| crystal | space group | case | method | remark | result | measured |
|---|---|---|---|---|---|---|
| Pt3Cu4 | C2/m | - | DFT-HSE06 | doubtful: it includes the strain energy of another functional's geometry | E_f -0.16 eV per atom | - |
| SnPbS2 | #12 | neutral missing sulfur atom (v_S) (site 3 of 4), supercell size: 48 atoms | DFT-r2SCAN | - | average nearest-neighbor outward relaxation at the defect site -0.173 Å; largest host-atom relaxation distance 0.515 Å | - |
| Ni3GeSi2 | #11 | neutral missing germanium atom (v_Ge), supercell size: 24 atoms | DFT-HSE06 | - | DOS within ~0.4 eV of EF 0.189 states/eV per atom | - |
| NiCu2Al3 | P4/mmm | (110) surface, 10.4 Å film | DFT-r2SCAN | - | avg. NN distance rNN 2.490 Å; extent of the slab's atomic coordinates along the surface normal 8.458 Å; shortest nearest-neighbor distance 2.381 Å | - |
| hexagonal GeSb4Te7 | P-3m1 | Y substituting for Sb (site 1 of 2), 1 in 12 | SCAN+rVV10 | - | calculated widest DOS gap near the Fermi level EF 0.446 eV; calculated E_gap (HOMO-LUMO) 0.446 eV | GeSb4Te7 (amorphous): optical gap 0.5 eV (film, optical transmission) |
| Hf2Cu2GeSiBi2 | #115 | - | LDA+SOC | - | DOS within ~0.4 eV of EF 0.281 states/eV per atom | - |
| Ga2Pb7 | #162 | - | PET-MAD-S 1.6 (machine-learned potential) | - | bulk elastic modulus 43 GPa | - |
| La2SbSe | #166 | - | SevenNet-0 (machine-learned potential) | without LO-TO splitting | highest optical phonon frequency at Γ 130 1/cm | - |
| Cs2ScInO4 | P2/m | - | DFT-HSE06 | - | average volume per atom 16.6 A^3/atom | - |
| Al5Ga2InN8 | #156 | - | SCAN0 | - | calculated widest DOS gap near the Fermi level EF 3.622 eV; calculated E_gap (HOMO-LUMO) 3.622 eV | - |
| Al6As5Sb | P-4m2 | Ge substituting for As (site 3 of 3), 1 in 20 | PET-MAD-S 1.6 (machine-learned potential) | - | ΔE_sub 1.95 eV | - |
| Bi2ScBa3O9 | #164 | neutral missing barium atom (v_Ba) (site 2 of 2), supercell size: 30 atoms | DFT-HSE06 | - | DOS within ~0.4 eV of EF 0.029 states/eV per atom | - |